Within MACE-MPA-0 (machine-learned potential), Bi2O2Te (#139) (-0.8% biaxial strain in the (001) plane) is found to have a softest optical mode frequency at q = 0 (negative if unstable) of 40.88 cm^-1.

Li2SiTeO6 (#146) was studied in r²SCAN, where its softest optical mode frequency at q = 0 (negative if unstable) equals 217.8 cm^-1, its mean clamped-ion dielectric constant equals 3.200, its static refractive index n(0) averaged over directions equals 1.789 and its double refraction (ne − no) equals -0.184.